Na3H6TaO7 [R3], +1.6% biaxial strain in the (0001) plane | PBE | CBM effective mass: 0.55 m₀
Ba2O6PbZr [P4/mmm] | LDA | CBM effective mass: 0.20 m₀
CuF4Na2 [P21/c], under uniaxial strain of +3% in the [010] direction | SCAN (remark: doubtful) | CBM effective mass: 6.61 m₀
ordered Mg1.5Zn1.5WN4 [Pm], under biaxial strain of +1.5% in the (001) plane | PBE | CBM effective mass: 1.15 m₀
PbGeO2 [Cm], at 2 GPa | LDA | CBM effective mass: 0.46 m₀
ordered In0.5Al0.5N [Pm] | PBEsol (remark: doubtful) | CBM effective mass: 0.33 m₀
HfO9Pb3Ti2 [P4/mmm] | PBEsol | CBM effective mass: 0.71 m₀
LiAgF2 [R-3m], -3% uniaxial strain along [1-100] | r²SCAN | CBM effective mass: 1.08 m₀